Simulation summary

## amorphous HfO2 surface bearing 6.7 OH groups per nm², reaction [C6H5FN]* + HfCl4 → Cl* + [C6H5FN]HfCl3 at a full inhibitor layer of FC6H4NH2 (bound by FC6H4NH2 + OH* → C6H5NF* + H2O; 3.3 per nm²), less one molecule per cell,, surface cell area 1.19 nm²
optB88-vdW//r²SCAN+rVV10 results
remark: not checked against measurements; one patch of a glass that a learned potential made
reaction energy (from the separated reactants to the separated products): 0.07 eV